Computed values

an isolated pair of neutral Mg and Bi atoms, lowest electronic state found, spin-unrestricted / scalar-relativistic r²SCAN / number of unpaired electrons (n_α − n_β) at r = 0.6 Å: 1 / number of unpaired electrons (n_α − n_β) at r = 0.7 Å: 1 / number of unpaired electrons (n_α − n_β) at r = 0.8 Å: 1 / number of unpaired electrons (n_α − n_β) at r = 0.9 Å: 1 / number of unpaired electrons (n_α − n_β) at r = 1 Å: 1 / number of unpaired electrons (n_α − n_β) at r = 1.1 Å: 1
an isolated pair of neutral Ar atoms, lowest electronic state found, spin-unrestricted / scalar-relativistic MP2 (remark: unlike r2SCAN's) / number of unpaired electrons (n_α − n_β) at r = 1.4 Å: 0.00
isolated neutral Na–Te atom pair, lowest electronic state found, unrestricted calculation / scalar-relativistic PBE0 (remark: unlike r2SCAN's) / number of unpaired electrons (n_α − n_β) at r = 0.3 Å: 1
isolated neutral Be–Ni atom pair, lowest electronic state found, unrestricted calculation / scalar-relativistic r²SCAN / number of unpaired electrons (n_α − n_β) at r = 1.4 Å: 0.00 / number of unpaired electrons (n_α − n_β) at r = 1.5 Å: 0.00 / number of unpaired electrons (n_α − n_β) at r = 1.6 Å: 0.00
an isolated pair of neutral Nb and Pd atoms, lowest electronic state found, spin-unrestricted / scalar-relativistic r²SCAN / number of unpaired electrons (n_α − n_β) at r = 1.4 Å: 3 / number of unpaired electrons (n_α − n_β) at r = 1.5 Å: 3 / number of unpaired electrons (n_α − n_β) at r = 1.6 Å: 3 / number of unpaired electrons (n_α − n_β) at r = 1.8 Å: 3 / number of unpaired electrons (n_α − n_β) at r = 2 Å: 3 / number of unpaired electrons (n_α − n_β) at r = 2.2 Å: 3
isolated neutral O–Sr atom pair, lowest electronic state found, unrestricted calculation / scalar-relativistic ωB97M-V (remark: unlike r2SCAN's) / number of unpaired electrons (n_α − n_β) at r = 0.35 Å: 0.00 / number of unpaired electrons (n_α − n_β) at r = 0.5 Å: 0.00
isolated neutral Ni–As atom pair, lowest electronic state found, unrestricted calculation / scalar-relativistic PBE0 (remark: unlike r2SCAN's) / number of unpaired electrons (n_α − n_β) at r = 0.45 Å: 1 / number of unpaired electrons (n_α − n_β) at r = 1.4 Å: 3 / number of unpaired electrons (n_α − n_β) at r = 1.8 Å: 3
isolated neutral Na–Rh atom pair, lowest electronic state found, unrestricted calculation / scalar-relativistic r²SCAN / number of unpaired electrons (n_α − n_β) at r = 1.3 Å: 0.00 / number of unpaired electrons (n_α − n_β) at r = 1.4 Å: 0.00 / number of unpaired electrons (n_α − n_β) at r = 1.5 Å: 0.00 / number of unpaired electrons (n_α − n_β) at r = 1.8 Å: 2 / number of unpaired electrons (n_α − n_β) at r = 2 Å: 2 / number of unpaired electrons (n_α − n_β) at r = 2.2 Å: 2